DFT results

compound  symmetry  functional  bulk over shear modulus  longitudinal sound speed [km/s]  transverse sound speed [km/s]  mean sound speed [km/s]  Debye temperature [K]  minimum lattice thermal conductivity [W/(m K)]
BaB4O6F2  P2_1/c  r²SCAN  1.58  5.05  2.96  3.28  436  1.2